DFT results

We ran GW (G₀W₀@r2SCAN) on ReAlSi (rhenium aluminum silicide) (P4/nmm, No. 129) (start: r²SCAN) and found that its theoretical bandgap energy is 0.74 eV.

When SrAgTeF (P4/nmm) is calculated with DFT-HSE06, the theoretical bandgap energy is 2.22 eV.

We ran DFT-HSE06 on Mg6TiO8 (magnesium titanium oxide) (Fm-3m, No. 225) and found that its theoretical bandgap energy is 5.47 eV.

When scheelite-type hafnium germanate is calculated with DFT-HSE06, the theoretical bandgap energy is 6.21 eV.